DFT results

We ran GGA-PBEsol on a film, in (110) orientation, of VCoAs (thickness t ≈ 8 Å (ordered-cell indices)) and found that its a-axis lattice constant is 3.863 angstrom, its lattice parameter b is 5.463 angstrom, its mean nearest-neighbour distance is 2.272 angstrom and its thickness between the outermost atoms is 6.093 angstrom.

When the (001) surface of ZnAs2 (P43212) (9.7 Å film) is calculated with HSEsol (remark: doubtful: it includes the strain energy of another functional's geometry), the surface energy is 0.45 J m⁻².